First-principles data

the InAlP (In fraction 0.625)–GaAsP (P fraction 0.0625) heterointerface, coherently strained to (001)-oriented GaAs was studied in HSE06 + spin-orbit coupling, where its ΔE$_{c}$ (GaAs$_{0.9375}$P$_{0.0625}$ relative to In$_{0.625}$Al$_{0.375}$P) equals -0.251 eV, its ΔE$_{v}$ (In$_{0.625}$Al$_{0.375}$P relative to GaAs$_{0.9375}$P$_{0.0625}$) equals -0.580 eV, its theoretical bandgap of In$_{0.625}$Al$_{0.375}$P equals 2.19 eV and its theoretical bandgap of GaAs$_{0.9375}$P$_{0.0625}$ equals 1.35 eV. cubic ZnS (110) with an orthorhombic LaGaO$_{3}$ (001) overlayer was studied in r²SCAN+rVV10, where its separation work equals 1.20 J/m2, its d$_{min}$ (film–substrate) equals 2.01 Å and its interface dipole potential step ΔV equals -0.951 eV. the 2D heterostructure AlOCl/PtSe$_{2}$ was studied in r²SCAN+rVV10 with HSE06 band edges, where its ΔE$_{c}$ (AlOCl relative to PtSe$_{2}$) equals 2.71 eV. Fm-3m Cu(100) on Fm-3m K2S(110), fit 3 was studied in r²SCAN+rVV10 (remark: this method failed a lab check: work of separation), where its separation work equals 0.821 J/m2. Pmn21 Cu2CdSiSe4(110) on P42/nmc HfO2(101) was studied in r²SCAN+rVV10 with HSE06 band edges, where its ΔE$_{v}$ (Cu$_{2}$CdSiSe$_{4}$ relative to HfO$_{2}$) equals 2.96 eV and its ΔE$_{c}$ (Cu$_{2}$CdSiSe$_{4}$ relative to HfO$_{2}$) equals -1.77 eV. a film of cubic Cs$_{2}$PbCl$_{6}$ (110) on monoclinic Cu$_{2}$SnS$_{3}$ (010) was studied in r²SCAN+rVV10 with HSE06 band edges, where its ΔE$_{v}$ (Cs$_{2}$PbCl$_{6}$ relative to Cu$_{2}$SnS$_{3}$) equals -1.55 eV and its ΔE$_{c}$ (Cs$_{2}$PbCl$_{6}$ relative to Cu$_{2}$SnS$_{3}$) equals 0.272 eV. cubic ZnS (110) with a B1 ThSe (100) overlayer was studied in r²SCAN+rVV10, where its d$_{min}$ (film–substrate) equals 2.66 Å and its interface dipole potential step ΔV equals -1.64 eV. Within r²SCAN+rVV10, cubic RbH (100) with a hexagonal ZrB$_{2}$ (10$\bar{1}$1) overlayer (remark: this method failed a lab check: work of separation) is found to have a separation work of 0.726 J/m2. Within r²SCAN+rVV10 with HSE06 band edges, a film of orthorhombic SiS$_{2}$ (010) on cubic Si (110), fit 3 is found to have a ΔE$_{v}$ (SiS$_{2}$ relative to Si) of -1.87 eV and a ΔE$_{c}$ (SiS$_{2}$ relative to Si) of 0.895 eV. Within r²SCAN+rVV10, tetragonal NbPd$_{3}$ (001) with an orthorhombic VB (010) overlayer, fit 2 is found to have a separation work of 4.91 J/m2, a d$_{min}$ (film–substrate) of 2.33 Å and a contact potential difference Φ(VB) − Φ(NbPd$_{3}$) of -1.10 eV. Within r²SCAN+rVV10 with HSE06 band edges, a film of tetragonal CuBSe$_{2}$ (101) on cubic GaN (110) is found to have a ΔE$_{v}$ (CuBSe$_{2}$ relative to GaN) of 1.66 eV and a ΔE$_{c}$ (CuBSe$_{2}$ relative to GaN) of 0.998 eV. Within r²SCAN+rVV10, Zn(0001) on MoN(10−10) (δ-MoN structure) is found to have an ideal work of separation (W$_{sep}$) of 1.16 J/m2, a work of adhesion (lesser of the work of separation and twice the metal surface energy) of 1.15 J/m2 and an interface spacing of 1.70 Å.